DFT results

| Compound | Functional | Result |
|---|---|---|
| atomic oxygen on the Ir monolayer supported on Os/Ru(0001) at a strain of +1.35% | the mean of r2SCAN and BEEF-vdW | O adatom adsorption energy (1/4 ML) -1.45 eV; incremental adsorption energy of O from 1/4 to 1/2 ML coverage -1.13 eV; differential O adsorption energy from 1/2 to 1 ML -0.21 eV; energy change on swapping the surface and subsurface layers under oxygen -0.11 eV/atom |
| atomic oxygen on a +1% strained Rh(111) surface | r2SCAN (VASP, four layers) | O adatom adsorption energy (1/4 ML) -2.13 eV; incremental adsorption energy of O from 1/4 to 1/2 ML coverage -1.76 eV |
| O/Ni/Co/Ni(111) at +2% strain | r2SCAN (VASP, free layers: 2, k points: 18, layers: 4) | O adatom adsorption energy (1/4 ML) -2.40 eV; work function shift at 1/4 ML coverage 0.89 eV |
| atomic oxygen on a -1% strained Re(0001) surface | r2SCAN (our DFT code, free layers: 2, k points: 12, layers: 4, spin orbit: False) | O adatom adsorption energy (1/4 ML) -3.82 eV; surface-normal vibrational wavenumber of O at 1/4 ML 550 cm^-1 |
| O* on +2%-strained Ni/Ni/Cu(111) | RPA (VASP, k points: 16) | O adatom adsorption energy (1/4 ML) -2.28 eV |
| atomic oxygen on a +0.8% strained Ru(0001) surface | the mean of r2SCAN and BEEF-vdW | O adatom adsorption energy (1/4 ML) -2.91 eV; energy change on swapping the surface and subsurface layers under oxygen 0.00 eV/atom |
| oxygen on Ag(111) at -2% strain | r2SCAN (VASP, free layers: 2, k points: 12, layers: 4) | O adatom adsorption energy (1/4 ML) -0.33 eV; work function shift at 1/4 ML coverage 1.29 eV |
| atomic oxygen on a +5% strained Pd(111) surface | the mean of r2SCAN and BEEF-vdW | O adatom adsorption energy (1/4 ML) -1.51 eV; work function shift at 1/4 ML coverage 0.57 eV; energy change on swapping the surface and subsurface layers under oxygen 0.00 eV/atom |
| oxygen adsorbed on a single atomic layer of vanadium on tungsten (110) | the mean of r2SCAN and BEEF-vdW | O adatom adsorption energy (1/4 ML) -5.40 eV; incremental adsorption energy of O from 1/4 to 1/2 ML coverage -4.91 eV; differential O adsorption energy from 1/2 to 1 ML -3.99 eV; work function shift at 1/4 ML coverage -0.10 eV; surface-normal vibrational wavenumber of O at 1/4 ML 480 cm^-1; energy change on swapping the surface and subsurface layers under oxygen 0.57 eV/atom |
| O* on +1.2%-strained Pd/Pd/Pt(111) | the mean of r2SCAN and BEEF-vdW | O adatom adsorption energy (1/4 ML) -1.38 eV; surface-normal vibrational wavenumber of O at 1/4 ML 426 cm^-1; energy change on swapping the surface and subsurface layers under oxygen 0.00 eV/atom |
| oxygen on a monolayer of Pt on Ir(111) at +2% strain | r2SCAN (VASP, free layers: 2, k points: 12, layers: 6, spin orbit: False) | O adatom adsorption energy (1/4 ML) -0.90 eV; surface-normal vibrational wavenumber of O at 1/4 ML 455 cm^-1 |
| atomic oxygen on a +1.3% strained Ir(111) surface | r2SCAN (VASP, free layers: 2, layers: 4) | O adatom adsorption energy (1/4 ML) -1.88 eV; work function shift at 1/4 ML coverage 0.02 eV |